Simulation summary

(100)-oriented CaRuRhC2 surface (space group #119), 7.4 Å film by PBEsol => calculated Eg 0.0 eV
Cu4AuSn (space group #5) by PBEsol => average volume per atom 14 Å3/atom
ordered Hg0.75Zn0.25S (space group #8) by r²SCAN+rVV10 => E_f -0.4 eV/atom
Hf5NbN6 (space group P-6m2) by HSE06 => D(E) averaged from about 0.4 eV below to about 0.4 eV above EF 0.208 states/eV per atom
(010)-oriented ordered Ba0.2Sr0.8O surface (space group #12), 5.5 Å film by HISS (remark: doubtful: it includes the strain energy of another functional's geometry) => surface energy per unit area 1.4 J/m^2
MoTlOCl4 (space group #5), two-dimensional structure, 1 layer by PBEsol+SOC => highest spin moment of any atom 0.774 μ_B, largest magnitude of the atomic orbital moment μL 0.034 μ_B
(101)-oriented Rh3Si surface (space group #140), 4.3 Å film by PBEsol => D(E) averaged from about 0.2 eV below to about 0.2 eV above EF 1.433 states/eV per atom
AlB3P2As2 (space group P3m1), (11-20) surface, 8.4 Å film by HSE06 => ionization potential 5.3 eV